At the HSE06 on r²SCAN geometries level, a Ga atom (neighbours O at 1.80, 1.87, 1.87 and 1.90 Å; nearest metal In at 3.03 Å; 4.41 Å from the defect) at an O vacancy (charge +1; the missing O was bonded to 2 Ga and 1 Zn; nearest metals Ga at 1.1 Å, Zn at 2.1 Å, Ga at 2.8 Å, Ga at 3.0 Å and Ga at 3.2 Å) in a-InGaZnO4 (remark: not checked against measurements; a learned potential made the glass; this method's Ga and In couplings were 30 to 70% too small in two measured radicals; the isotropic part lacks core polarization; this form is never the stable one in HSE06) shows an isotropic ⁶⁹Ga hyperfine coupling of 55.4 MHz, a principal ⁶⁹Ga hyperfine value (smallest in size) of 52.7 MHz, a principal ⁶⁹Ga hyperfine value (middle in size) of 52.9 MHz and a principal ⁶⁹Ga hyperfine value (largest in size) of 60.6 MHz.

At the transition-state theory on optB88-vdW//r²SCAN+rVV10 level, bis(ethylcyclopentadienyl)ruthenium adsorbed on a full inhibitor layer of bis(dimethylamino)dimethylsilane (bound by SiMe2(NMe2)2 + H* → SiC4H12N* + C2H7N; 2.1 per nm²) on a-SiO2 slab with 4.1 surface OH per nm² (lateral cell area 1.45 nm², under 10 Pa of gas) (remark: not checked against measurements; one patch of a glass that a learned potential made; the slab has a lower form; with estimated vibrations) shows a log10 of the equilibrium fractional coverage by the intact molecule, ignoring reactions (250 °C) of -4.6.